We ran PBEsol on Yb₂CN₂Cl₂ (C2/m) and found that its lowest optical-branch frequency at the BZ center (negative for an imaginary mode) is 77.77 cm^-1.
We ran SevenNet-0 (machine-learned potential) on TaVCN (R-3m) and found that its lowest optical-branch frequency at the BZ center (negative for an imaginary mode) is 44.08 cm^-1.